Computed values

Sr8Rh3IrO16 (I-4) was studied in DFT (r2SCAN), where its average partial charge on strontium by Bader partitioning equals 1.60 e, its average partial charge on rhodium by Bader partitioning equals 1.53 e, its average partial charge on iridium by Bader partitioning equals 1.92 e and its average partial charge on oxygen by Bader partitioning equals -1.21 e.
Ac₅As₂O₁₀Cl (C2/m, #12) was studied in DFT (r2SCAN), where its average partial charge on actinium by Bader partitioning equals 2.29 e, its average partial charge on arsenic by Bader partitioning equals 1.69 e, its average partial charge on oxygen by Bader partitioning equals -1.40 e and its average partial charge on chlorine by Bader partitioning equals -0.84 e.